When the step MoO2Cl2* + Si* → MoO2Cl* + SiCl* on Mo(321) with a preadsorbed Si coverage of 5.4 nm⁻² (in-plane cell area 1.11 nm²) is calculated with rev-vdW-DF2 (remark: this method missed its lab check on clean surfaces' barriers; the barrier may be too low, as DFT didn't follow the whole path), the transition-state energy relative to that on the clean surface, both referenced to the gas phase is 3.13 eV. We ran RPBE//rev-vdW-DF2 on the surface reaction IrF6_ads → IrF5_ads + F_ads on Ir(211) with 11.0 × 10¹⁴ cm⁻² of preadsorbed F (in-plane cell area 1.09 nm²) (remark: the barrier may be too high, as the path starts above the reactants' lowest state; the layer rearranges into a higher form than its reference, and a lower one may exist; a lower path, on which other bonds change too, may exist; it binds differently on the clean surface) and found that its transition-state energy relative to that on the clean surface, both referenced to the gas phase is 4.00 eV. We ran RPBE//rev-vdW-DF2 on the reaction Ru(Me-amd)2(CO)2* → Ru(Me-amd)2(CO)* + CO* on Ru(0001) precovered with 15.7 Zn per nm² (1.59 nm² cell, Me-amd: N,N'-dimethylacetamidinate) (remark: the clean surface was searched harder than the layer; it binds differently on the clean surface) and found that its transition-state energy relative to that on the clean surface, both referenced to the gas phase is 3.43 eV. We ran RPBE//rev-vdW-DF2 on the reaction Rh(MeCp)(chd)* → Rh(MeCp)* + chd* on Rh(111) precovered with 5.7 NH per nm² (1.57 nm² cell, chd: 1,3-cyclohexadiene) (remark: DFT didn't follow the whole path; it binds differently on the clean surface; the clean surface's value is doubtful) and found that its transition-state energy relative to that on the clean surface, both referenced to the gas phase is 0.23 eV.